gas-phase reaction ReI4 → ReI3 + I by a collision-limit estimate on r²SCAN-D4//PBE0-D3(BJ) (remark: not checked against measurements; a ground state's spin is unsure) -> log10 of an upper bound on the high-pressure rate constant in s⁻¹ at 200 °C -6.8, log10 of an upper bound on the high-pressure rate constant in s⁻¹ at 300 °C -2.6, log10 of an upper bound on the high-pressure rate constant in s⁻¹ at 400 °C 0.4
gas-phase reaction CuCp(NCMe) → CuCp + MeCN, NCMe: acetonitrile by a collision-limit estimate on r²SCAN-D4//PBE0-D3(BJ) (remark: not checked against measurements) -> log10 of an upper bound on the high-pressure rate constant in s⁻¹ at 200 °C -3.2, log10 of an upper bound on the high-pressure rate constant in s⁻¹ at 300 °C 0.5, log10 of an upper bound on the high-pressure rate constant in s⁻¹ at 400 °C 3.1
gas-phase reaction [Pb(OH)2]2 → 2 Pb(OH)2 by a collision-limit estimate on PBE0-D3(BJ) (remark: not checked against measurements) -> log10 of an upper bound on the high-pressure rate constant in s⁻¹ at 200 °C 0.9, log10 of an upper bound on the high-pressure rate constant in s⁻¹ at 300 °C 4.1, log10 of an upper bound on the high-pressure rate constant in s⁻¹ at 400 °C 6.2
gas-phase reaction AsI3 → AsI2 + I by a collision-limit estimate on CCSD(T)//PBE0-D3(BJ) (remark: not checked against measurements) -> log10 of an upper bound on the high-pressure rate constant in s⁻¹ at 200 °C -2.5, log10 of an upper bound on the high-pressure rate constant in s⁻¹ at 300 °C 0.9, log10 of an upper bound on the high-pressure rate constant in s⁻¹ at 400 °C 3.3
gas-phase reaction CH2Cl2 → CHCl2 + H by a collision-limit estimate on r²SCAN-D4//PBE0-D3(BJ) (remark: not checked against measurements) -> log10 of an upper bound on the high-pressure rate constant in s⁻¹ at 200 °C -24.5, log10 of an upper bound on the high-pressure rate constant in s⁻¹ at 300 °C -17.2, log10 of an upper bound on the high-pressure rate constant in s⁻¹ at 400 °C -12.1
the gas-phase reaction AlMe2(CF3) → AlMe2 + CF3 by a collision-limit estimate on ωB97M-V//PBE0-D3(BJ) (remark: not checked against measurements) -> log10 of an upper bound on the high-pressure rate constant in s⁻¹ at 200 °C -21.6, log10 of an upper bound on the high-pressure rate constant in s⁻¹ at 300 °C -14.7, log10 of an upper bound on the high-pressure rate constant in s⁻¹ at 400 °C -9.8
gas-phase reaction In(acac)3 → In(acac)2 + acac, acac: acetylacetonato by a collision-limit estimate on ωB97M-V//PBE0-D3(BJ) (remark: not checked against measurements) -> log10 of an upper bound on the high-pressure rate constant in s⁻¹ at 200 °C -19.5, log10 of an upper bound on the high-pressure rate constant in s⁻¹ at 300 °C -12.3, log10 of an upper bound on the high-pressure rate constant in s⁻¹ at 400 °C -7.2
the gas-phase reaction PCl2(OtBu) → PCl2 + OtBu by a collision-limit estimate on ωB97M(2)//PBE0-D3(BJ) (remark: not checked against measurements) -> log10 of an upper bound on the high-pressure rate constant in s⁻¹ at 200 °C -20.6, log10 of an upper bound on the high-pressure rate constant in s⁻¹ at 300 °C -13.6, log10 of an upper bound on the high-pressure rate constant in s⁻¹ at 400 °C -8.7
gas-phase reaction InBr3(PMe3) → InBr3 + PMe3 by a collision-limit estimate on ωB97M-V//PBE0-D3(BJ) (remark: not checked against measurements) -> log10 of an upper bound on the high-pressure rate constant in s⁻¹ at 200 °C 3.2, log10 of an upper bound on the high-pressure rate constant in s⁻¹ at 300 °C 5.8, log10 of an upper bound on the high-pressure rate constant in s⁻¹ at 400 °C 7.7
gas-phase reaction TeH(SMe) → TeH + SMe by a collision-limit estimate on PBE0-D3(BJ) (remark: not checked against measurements; spin-orbit coupling is treated only roughly) -> log10 of an upper bound on the high-pressure rate constant in s⁻¹ at 200 °C -5.8, log10 of an upper bound on the high-pressure rate constant in s⁻¹ at 300 °C -1.9, log10 of an upper bound on the high-pressure rate constant in s⁻¹ at 400 °C 0.8
the gas-phase reaction SeMe(NCO) → SeMe + NCO by a collision-limit estimate on CCSD(T)//PBE0-D3(BJ) (remark: not checked against measurements) -> log10 of an upper bound on the high-pressure rate constant in s⁻¹ at 200 °C -10.1, log10 of an upper bound on the high-pressure rate constant in s⁻¹ at 300 °C -5.2, log10 of an upper bound on the high-pressure rate constant in s⁻¹ at 400 °C -1.8
gas-phase reaction SnCl4(NH2Me) → SnCl4 + MeNH2 by a collision-limit estimate on CCSD(T)//PBE0-D3(BJ) (remark: not checked against measurements) -> log10 of an upper bound on the high-pressure rate constant in s⁻¹ at 200 °C 9.4, log10 of an upper bound on the high-pressure rate constant in s⁻¹ at 300 °C 10.9, log10 of an upper bound on the high-pressure rate constant in s⁻¹ at 400 °C 11.9
the gas-phase reaction In(NEt2)3 → In(NEt2)2 + NEt2 by a collision-limit estimate on ωB97M(2)//PBE0-D3(BJ) (remark: not checked against measurements) -> log10 of an upper bound on the high-pressure rate constant in s⁻¹ at 200 °C -5.6, log10 of an upper bound on the high-pressure rate constant in s⁻¹ at 300 °C -1.0, log10 of an upper bound on the high-pressure rate constant in s⁻¹ at 400 °C 2.3
gas-phase reaction CrCl4 → CrCl3 + Cl by a collision-limit estimate on CCSD(T)//PBE0-D3(BJ) (remark: not checked against measurements; a large T1 diagnostic) -> log10 of an upper bound on the high-pressure rate constant in s⁻¹ at 200 °C -8.9, log10 of an upper bound on the high-pressure rate constant in s⁻¹ at 300 °C -4.4, log10 of an upper bound on the high-pressure rate constant in s⁻¹ at 400 °C -1.2
gas-phase reaction Cu(hfac)2(NHMe2) → Cu(hfac)2 + HNMe2, hfac: hexafluoroacetylacetonato by a collision-limit estimate on ωB97M(2)//PBE0-D3(BJ) (remark: not checked against measurements) -> log10 of an upper bound on the high-pressure rate constant in s⁻¹ at 200 °C 8.6, log10 of an upper bound on the high-pressure rate constant in s⁻¹ at 300 °C 10.3, log10 of an upper bound on the high-pressure rate constant in s⁻¹ at 400 °C 11.4
gas-phase reaction PtCl2(tmeda) → PtCl2 + tmeda, tmeda: tetramethylethylenediamine by a collision-limit estimate on r²SCAN-D4//PBE0-D3(BJ) (remark: not checked against measurements; spin-orbit coupling is treated only roughly) -> log10 of an upper bound on the high-pressure rate constant in s⁻¹ at 200 °C -11.4, log10 of an upper bound on the high-pressure rate constant in s⁻¹ at 300 °C -6.0, log10 of an upper bound on the high-pressure rate constant in s⁻¹ at 400 °C -2.2